We ran r2SCAN meta-GGA on Ca5Al (space group C2/m) and found that its bulk/shear modulus ratio is 1.60, its P-wave velocity V_P is 4.70 km s⁻¹, its v_t is 2.74 km s⁻¹, its Debye velocity is 3.04 km s⁻¹, its Debye temperature is 272 K and its glass limit of κ_lat is 0.51 W/m·K.
When La2Pd4Zn3Al (space group P-4m2) is calculated with r2SCAN meta-GGA (remark: metallic, and in good metals electrons carry most of the heat), the bulk/shear modulus ratio is 6.59, the P-wave velocity V_P is 3.89 km s⁻¹, the v_t is 1.38 km s⁻¹, the Debye velocity is 1.57 km s⁻¹, the Debye temperature is 174 K and the glass limit of κ_lat is 0.51 W/m·K.
When NH4V(NH3)O(PO4) (space group P2_1) is calculated with r2SCAN+U+rVV10, the bulk/shear modulus ratio is 2.15, the P-wave velocity V_P is 5.61 km s⁻¹, the v_t is 3.00 km s⁻¹, the Debye velocity is 3.35 km s⁻¹, the Debye temperature is 489 K and the glass limit of κ_lat is 1.5 W/m·K.
When Ca2Rh4AuSb3 (space group P-4m2) is calculated with r2SCAN meta-GGA (remark: metallic, and in good metals electrons carry most of the heat), the bulk/shear modulus ratio is 4.41, the P-wave velocity V_P is 4.16 km s⁻¹, the v_t is 1.74 km s⁻¹, the Debye velocity is 1.96 km s⁻¹, the Debye temperature is 213 K and the glass limit of κ_lat is 0.56 W/m·K.
We ran r2SCAN meta-GGA on Ni2ZnSi2 (space group P-3m1) (remark: metallic, and in good metals electrons carry most of the heat) and found that its bulk/shear modulus ratio is 2.19, its P-wave velocity V_P is 6.55 km s⁻¹, its v_t is 3.49 km s⁻¹, its Debye velocity is 3.90 km s⁻¹, its Debye temperature is 501 K and its glass limit of κ_lat is 1.4 W/m·K.
We ran r2SCAN+rVV10 on La3Se2S (space group Immm) (remark: metallic, and in good metals electrons carry most of the heat) and found that its bulk/shear modulus ratio is 2.15, its P-wave velocity V_P is 4.55 km s⁻¹, its v_t is 2.44 km s⁻¹, its Debye velocity is 2.72 km s⁻¹, its Debye temperature is 270 K and its glass limit of κ_lat is 0.58 W/m·K.
We ran r2SCAN meta-GGA on CaRu2Al10 (space group Cmcm) (remark: metallic, and in good metals electrons carry most of the heat) and found that its bulk/shear modulus ratio is 1.59, its P-wave velocity V_P is 7.24 km s⁻¹, its v_t is 4.23 km s⁻¹, its Debye velocity is 4.69 km s⁻¹, its Debye temperature is 552 K and its glass limit of κ_lat is 1.4 W/m·K.
When FeCo3 (space group Immm) is calculated with r2SCAN meta-GGA (remark: metallic, and in good metals electrons carry most of the heat), the bulk/shear modulus ratio is 1.82, the P-wave velocity V_P is 6.37 km s⁻¹, the v_t is 3.59 km s⁻¹, the Debye velocity is 3.99 km s⁻¹, the Debye temperature is 531 K and the glass limit of κ_lat is 1.5 W/m·K.